Simulation summary

[LAK on r²SCAN geometries] low-density non-crystalline InGaZnO4 (mass density 5.53 g/cm³), Zn atom (bonded to 4 O at 1.92 to 2.03 Å), pristine, quenched model 4 (remark: such values missed their lab check; a learned potential made the glass; the sign means little, as η is near 1): zinc-67 quadrupolar coupling C_Q = -13.1 MHz